First-principles data

Crystal; Case; Theory; Remark; Result
Si(001)-2×1 with all other surface sites capped by H; band of the symmetric Si-H stretch of SiH3 bonded to Ge (one mode per cell) at the reacting site after the step SiH3Cl(g) → SiH3* + Cl* (at neighbouring atoms of two dimers in one row (bare Ge and bare Ge)), in-plane cell area of 2.4 nm²; rev-vdW-DF2; the product may have lower forms; band position (harmonic approximation) 2134 cm⁻¹
α-cristobalite SiO2(101) slab bearing 4.9 NH2 per square nanometer of surface; "band of the Si-N stretch of NH2 bonded to Si (mixed with the motion of the slab's own bonds; 7 modes per cell), in-plane cell area of 1.6 nm²"; r2SCAN+rVV10; "such values missed their lab check in r2SCAN+rVV10; one of several forms of this termination"; "intensity-weighted ⟨ν̃_harm⟩ 870 cm⁻¹; harmonic frequency with H replaced by D 829 cm⁻¹"
hydroxylated monoclinic HfO2(-111) slab carrying 2.3 bridging and 2.3 terminal OH groups per square nanometer; "band of the O-H stretch of weakly hydrogen-bonded OH bonded to Hf (the lower in wavenumber of 2 such; one mode per cell) at the reacting site after the step O-H* + HfI4 → O-HfI3* + HI, in-plane cell area of 1.3 nm²"; DFT (PBEsol); "such values missed their lab check in r2SCAN+rVV10; the product may have lower forms"; band position (harmonic approximation) 3515 cm⁻¹
hydroxylated α-Al2O3(0001) surface with 15.3 bridging OH groups per nm²; "band of the bend of OH bonded to two Al (the 2nd highest in wavenumber of 3 such; 2 modes per cell) at the reacting site after the step O-H* + SiMe3(NMe2) → O-SiMe3* + HNMe2, in-plane cell area of 1.4 nm²"; rev-vdW-DF2; "such values missed their lab check in r2SCAN+rVV10; the product may have lower forms; less sure, as it couples to atoms that were held"; intensity-weighted ⟨ν̃_harm⟩ 813 cm⁻¹